When Ag2CuAl2 [R-3m] is calculated with PET-OMat-S (machine-learned potential) (remark: without LO-TO splitting), the highest zone-center phonon frequency is 274 cm-1.
We ran DFT (PBEsol) on strontium platinum tungsten oxide (SrPtWO6) [P312] (remark: without LO-TO splitting) and found that its highest zone-center phonon frequency is 746 cm-1.
When Cd4SSe2Te [I-42m] is calculated with Stillinger-Weber (force field) (remark: without LO-TO splitting), the highest zone-center phonon frequency is 346 cm-1.
We ran PET-OMat-S (machine-learned potential) on cadmium mercury sulfide (Cd3Hg2S5) [Imm2] (remark: without LO-TO splitting) and found that its highest zone-center phonon frequency is 271 cm-1.
When the Sc-Ir-Co compound Sc6IrCo5 [Cmmm] is calculated with SevenNet-0 (machine-learned potential) (remark: without LO-TO splitting), the highest zone-center phonon frequency is 261 cm-1.
We ran SevenNet-l3i5 (machine-learned potential) on Rh2Co5 [R-3m] (remark: without LO-TO splitting) and found that its highest zone-center phonon frequency is 282 cm-1.
We ran MACE-MPA-0+D3(BJ) (machine-learned potential) on Ba2PN3 [P-1] (remark: without LO-TO splitting) and found that its highest zone-center phonon frequency is 885 cm-1.
We ran DFT (PBEsol) on the Ti-V-Sn compound Ti2VSn [P4/mmm] (remark: without LO-TO splitting) and found that its highest zone-center phonon frequency is 285 cm-1.
We ran DFT (PBEsol) on Sc5As4Se [Immm] (remark: without LO-TO splitting) and found that its highest zone-center phonon frequency is 262 cm-1.
When the Mg-La-Sc compound Mg3La4Sc [P4/mmm] is calculated with DFT (PBEsol) (remark: without LO-TO splitting), the highest zone-center phonon frequency is 205 cm-1.
We ran SevenNet-0 (machine-learned potential) on the Y-Sc-Pd compound YSc2Pd3 [P4/mmm] (remark: without LO-TO splitting) and found that its highest zone-center phonon frequency is 175 cm-1.
We ran MACE-MPA-0 (machine-learned potential) on tungsten titanium carbide (WTiC2) [P31m] (remark: without LO-TO splitting) and found that its highest zone-center phonon frequency is 717 cm-1.
We ran PET-MAD-S 1.6 (machine-learned potential) on the Ta-Mo compound TaMo8 [I4/mmm] (remark: without LO-TO splitting) and found that its highest zone-center phonon frequency is 231 cm-1.
When the Sc-Ti-In compound ScTi4In5 [P4/mmm] is calculated with MACE-MPA-0 (machine-learned potential) (remark: without LO-TO splitting), the highest zone-center phonon frequency is 213 cm-1.
When indium aluminum sulfide (InAlS2) [C2] is calculated with DFT (PBEsol) (remark: without LO-TO splitting), the highest zone-center phonon frequency is 502 cm-1.
When zirconium carbide (Zr6C5) [C2/m] is calculated with DFT (PBEsol) (remark: without LO-TO splitting), the highest zone-center phonon frequency is 639 cm-1.